Computed values

| Compound | Space group | Case | Method | Remark | Result |
|---|---|---|---|---|---|
| Ni2Mo3O8 | P6_3mc, hexagonal | V_O (q = 0) center (next to 3 Mo), 26-atom cell, from the pure elements | SOGGA11 | doubtful: it includes the strain energy of another functional's geometry | defect formation enthalpy ΔHf 4.1 eV |
| Ti2NbMo3 | C2 | Cr substituting for Mo (next to 6 Mo, 4 Nb and 4 Ti), 1 in 12 | SevenNet-0 (machine-learned potential) | - | substitution energy 0.6 eV |
| Ti4IrCo | P4/mmm | - | SOGGA | - | net magnetic moment μ 0.0 μ_B/atom |
| Sc2GaAlAs4 | Amm2, orthorhombic | - | DFT (r2SCAN) | - | hole eff. mass (directional harmonic avg.) 0.824 mₑ; highest phonon frequency at q = 0 for the cell used in the calculation 331.9 cm⁻¹ |
| Pt5Cu (110) | P4/mmm, tetragonal | 5.8 Å film | hybrid DFT (HSE06) | - | E_vac − EF 5.5 eV |
| Hf6NO | P-31c, trigonal | - | MACE-MPA-0 (machine-learned potential) | - | enthalpy of formation -1.2 eV per atom |
| 1T-niobium diselenide | - | Ni_Nb center, 11.1% Ni | hybrid DFT (HSE06) | - | density of states within about 0.4 eV of the Fermi energy 0.388 states/eV per atom |
| ZrMoSe4 | - | As_Se center (next to 2 Mo and 1 Zr) in a sheet, 1 in 24 | DFT (r2SCAN) | doubtful: a missing or small moment may come from starting with too little spin, or none | E_vac − EF 5.5 eV |
| ZrPt2S6 | C2/m, monoclinic | ultrathin sheet, 2 layers | r2SCAN+D3(BJ)+SOC | doubtful: the cells may differ in a second way, such as a distortion that only some of them made, so their differences needn't come from the stated change | calculated smallest valence-to-conduction band gap at the same k-point 1.507 eV |
| ScHfIr2 (110) | P4/mmm, tetragonal | 8.8 Å film | DFT (PBEsol) | - | E_vac − EF 4.3 eV |
| Hf5Si4 | P4_12_12, tetragonal | - | SG4 | doubtful: it includes the strain energy of another functional's geometry | enthalpy of formation -0.9 eV per atom |
| BaSr2RhO5 | Immm, orthorhombic | - | r2SCAN+D3(BJ)-ATM | - | net magnetic moment μ 0.1 μ_B/atom |